## ThTl$_2$F$_6$ (P$\bar{6}$2m, #189), Tl$_{\mathrm{i}}$ (q = 0) center, supercell size: 27 atoms, reference: pure elements
hybrid DFT (HSE06) results
remark: doubtful: it includes the strain energy of another functional's geometry
defect formation energy: 2.28 eV

## GaAlNAs (P222$_1$, #17), V$_{\mathrm{As}}$ (q = 0) center, supercell size: 32 atoms, reference: pure elements
PET-MAD-S 1.6 (machine-learned potential) results
defect formation energy: -0.09 eV

## TaRuGe (P-6m2), neutral Ru vacancy, 36-atom cell, from the pure elements
DFT-PBEsol results
defect formation energy: 2.44 eV

## Cs$_2$ZnSi (Cmcm, #63), Cu$_{\mathrm{i}}$ (q = 0) center, supercell size: 32 atoms, reference: pure elements
PBEsol+D3(BJ) results
remark: doubtful: it includes the strain energy of another functional's geometry
defect formation energy: 1.47 eV

## Ca$_2$RhAl$_3$ (R$\bar{3}$m, #166), V$_{\mathrm{Al}}$ (q = 0) center, supercell size: 24 atoms, reference: pure elements
DFT (r2SCAN) results
defect formation energy: 1.73 eV

## Sc7GaN8 (C2/m), neutral Sc vacancy (site 4 of 4), 32-atom cell, from the pure elements
DFT-PBEsol results
remark: doubtful
defect formation energy: 9.36 eV

## In2GaSb3 (P3m1), neutral In-on-Sb antisite (site 4 of 6), 36-atom cell, from the pure elements
DFT (r2SCAN) results
remark: doubtful
defect formation energy: 1.45 eV

## YCuSi (P4/nmm, #129), V$_{\mathrm{Si}}$ (q = 0) center, supercell size: 24 atoms, reference: pure elements
SevenNet-0 (machine-learned potential) results
defect formation energy: 2.16 eV

## Cs<sub>2</sub>WClBr<sub>5</sub> (#107), neutral W antisite on the Br site (site 1 of 2), 36-atom cell, from the pure elements
DFT-PBEsol results
defect formation energy: 6.66 eV

## V$_2$CS (R$\bar{3}$m, #166), Vac$_{\mathrm{S}}$ (q = 0) center, supercell size: 28 atoms, reference: pure elements
MACE-MPA-0 (machine-learned potential) results
defect formation energy: 1.59 eV

## KBaVF$_6$ (P3m1, #156), Vac$_{\mathrm{F}}$ (q = 0) center (site 1 of 2), supercell size: 27 atoms, reference: pure elements
DFT (r2SCAN) results
defect formation energy: 5.60 eV

## WPd$_{12}$Sn$_3$ (P4/mmm, #123), V$_{\mathrm{Pd}}$ (q = 0) center (site 5 of 5), supercell size: 32 atoms, reference: pure elements
hybrid DFT (HSE06) results
remark: doubtful: it includes the strain energy of another functional's geometry
defect formation energy: 1.39 eV

## NbCoAl$_5$ (P4/mmm, #123), Co$_{\mathrm{Al}}$ (q = 0) center (11-fold site), supercell size: 28 atoms, reference: pure elements
TM results
remark: doubtful: it includes the strain energy of another functional's geometry
defect formation energy: 0.07 eV

## Ba$_2$Zn$_3$In$_4$Sn (P$\bar{4}$m2, #115), V$_{\mathrm{Zn}}$ (q = 0) center (5-fold site), supercell size: 30 atoms, reference: pure elements
MACE-MPA-0 (machine-learned potential) results
defect formation energy: 0.22 eV

## Pb$_5$CdS$_3$Se$_3$ (Pmm2, #25), Li$_{\mathrm{i}}$ (q = 0) center, supercell size: 24 atoms, reference: pure elements
vdW-DF3-opt2 results
defect formation energy: -0.32 eV

## NbVO$_5$ (P4/nmm, #129), Vac$_{\mathrm{V}}$ (q = 0) center, supercell size: 28 atoms, reference: pure elements
DFT (r2SCAN) results
defect formation energy: 16.65 eV

## TiNb2WAl12 (Cmm2), neutral Al vacancy (next to 8 Al, 3 Nb and 1 W), 48-atom cell, from the pure elements
hybrid DFT (HSE06) results
remark: doubtful: it includes the strain energy of another functional's geometry
defect formation energy: 2.10 eV

## ScBiSb$_2$Te$_6$ (Cm, #8), V$_{\mathrm{Sb}}$ (q = 0) center (site 2 of 2), supercell size: 30 atoms, reference: pure elements
HSE06+D3(BJ) results
remark: doubtful: it includes the strain energy of another functional's geometry
defect formation energy: 2.38 eV

## HfV$_8$Mo$_3$ (P3m1, #156), Vac$_{\mathrm{Mo}}$ (q = 0) center (next to 4 Mo and 12 V), supercell size: 36 atoms, reference: pure elements
rMS-RPBEl results
remark: doubtful: it includes the strain energy of another functional's geometry
defect formation energy: 5.46 eV

## Ga2NAs (Pm), neutral As vacancy (site 3 of 3), 24-atom cell, from the pure elements
DFT-PBEsol results
defect formation energy: 1.41 eV

## In$_5$AlPSb$_5$ (P1, #1), O$_{\mathrm{i}}$ (q = 0) center, supercell size: 36 atoms, reference: pure elements
DFT-PBEsol results
defect formation energy: -2.19 eV

## ordered PbS$_{0.125}$Se$_{0.875}$ (Pmmm, #47), V$_{\mathrm{Pb}}$ (q = 0) center (site 2 of 4), supercell size: 32 atoms, reference: pure elements
PET-OMAD-S (machine-learned potential) results
defect formation energy: 1.73 eV

## Sr$_2$Mg$_3$GaSn$_4$ (P$\bar{4}$m2, #115), Sr$_{\mathrm{Mg}}$ (q = 0) center (5-fold site), supercell size: 30 atoms, reference: pure elements
DFT (LDA) results
remark: doubtful: it includes the strain energy of another functional's geometry
defect formation energy: 0.18 eV

## Ti$_5$NbIr$_6$ (Immm, #71), N$_{\mathrm{i}}$ (q = 0) center, supercell size: 24 atoms, reference: pure elements
hybrid DFT (HSE06) results
remark: doubtful: it includes the strain energy of another functional's geometry
defect formation energy: -1.43 eV